First-principles data

Task: estimate the SevenNet-l3i5 (machine-learned potential) result for ZrGeO4 (P4/nbm) (remark: doubtful: the cell and its end members may not have kept one structure).
Answer: alloy formation enthalpy from the Pbcn parent compounds GeO2 and ZrO2 -20.56 meV/atom

Q: What does HISS give for Zr3GeO8 (P-43m) (remark: doubtful: the cell and its end members may not have kept one structure)?
A: The alloy formation enthalpy from the Pbcn parent compounds GeO2 and ZrO2 is -51.93 meV/atom.